{"compound": "one Re atom on free-standing monolayer 1H-MoTe2 with two Te vacancies, one in each face and as close as they can be", "method": "HSE06+rVV10 on r2SCAN+rVV10 geometries", "remark": "the same calculation in r2SCAN+rVV10 missed its lab check; the path didn't fully converge; may not be converged", "energy at the penetration transition state, referenced to the free atom [eV]": -5.17, "energy at the through-sheet saddle point with respect to an adatom on the defect-free sheet [eV]": -3.91}
{"compound": "SiO2 on pseudomorphic Si0.75Ge0.25(001) with the in-plane lattice constant of Si", "system": "Si dangling bond (backed by two Si and one Ge, a centre of the Pb family) near the interface, 0.9 Å into the Si0.75Ge0.25 from interface 1, total charge 0, reaction: Si• + H2S → Si-SH + H", "method": "r2SCAN+rVV10", "remark": "one path at one site in one model; the released atom ends up bonded, not free; not checked against measurements", "activation energy of the forward reaction [eV]": 0.42, "E_a,rev [eV]": 0.92, "energy of the final state relative to the initial state [eV]": -0.50}
{"compound": "gas-phase protolysis TaH2Cp2Cl + HCl → TaHCp2Cl2 + H2", "method": "ωB97M-V//ωB97X-D3(BJ)", "remark": "this method missed its lab check on transition metals' reaction enthalpies", "reaction enthalpy ΔH_r (298 K) [kJ/mol]": -74.2, "ΔG of reaction at 100 °C and 1 bar [kJ/mol]": -66.0, "ΔG of reaction at 200 °C and 1 bar [kJ/mol]": -64.0, "ΔG of reaction at 300 °C and 1 bar [kJ/mol]": -62.2, "ΔG of reaction at 400 °C and 1 bar [kJ/mol]": -60.5}
{"compound": "amorphous indium gallium oxide with an atomic In:Ga ratio of 3:1", "system": "O atom (bonded to 2 In and 1 Ga; 3.64 Å from the defect) at interstitial H (charge +1; as a hydroxyl; nearest metals In at 2.4 Å, In at 2.6 Å, Ga at 2.8 Å, In at 2.8 Å and In at 3.0 Å)", "method": "HSE06 on r2SCAN geometries", "remark": "such values missed their lab check; a learned potential made the glass; includes a lasting rearrangement of the glass", "¹⁷O NMR quadrupolar coupling parameter C_Q [MHz]": 5.43}